Task: estimate the r²SCAN with semicore states result for an O atom (bonded to 4 In at 2.12 to 2.22 Å) in In2O3 in the amorphous phase (pristine, quenched model 6) (remark: such values missed their lab check; a learned potential made the glass; the sign means little, as η is near 1).
Answer: ¹⁷O quadrupolar coupling constant C_Q -1.09 MHz

Task: estimate the r²SCAN with half a core hole result for an O atom (of a hydroxyl; neighbours In at 2.22 Å (which has 5 O), In at 2.26 Å (5 O), In at 2.27 Å (6 O); H at 1.002 Å; 1.0 Å from the defect) at interstitial H (charge +1; as a hydroxyl; nearest metals In at 2.5 Å, In at 2.6 Å, In at 2.7 Å, In at 2.8 Å and Zn at 2.9 Å) in In-Zn-O in the amorphous phase (In:Zn at. ratio 5:1) (broadening of 1 eV, energy axis shifted so the ZnO peak matches experiment) (remark: not checked against measurements; a learned potential made the glass).
Answer: O K-edge absorption cross section at the 1st of 4 peaks 0.71 Mb, oxygen K-edge photoabsorption cross section at peak 2 of 4 1.08 Mb, maximum cross-section of the 3rd of 4 peaks in the O K-edge absorption spectrum 1.30 Mb and oxygen K-edge X-ray absorption cross section at peak 4 of 4 0.43 Mb

Q: What does r2SCAN give for a pair made of an Al atom occupying a Si lattice site and an Al atom occupying a Si lattice site in α-quartz silicon(IV) oxide (P3221, trigonal) (most stable geometry for each charge state) (remark: not checked against measurements)?
A: The (-/0) defect level above the top of the valence band is 0.06 eV, the pressure coefficient of ε(0/-1) − E_V is -26 meV/GPa and the pressure coefficient of the depth of the (0/-1) charge transition level below the conduction band edge is 120 meV/GPa.

Q: What does r2SCAN give for K on Hf's site in HfB2 (P6/mmm)?
A: The Bader charge on K is 0.49 e, the magnetic moment on the K atom is 0 Bohr magnetons, the trace of the relaxation volume tensor is 7.5 Å³, the shortest potassium-boron distance is 2.56 Å and the shortest potassium-hafnium distance is 3.13 Å.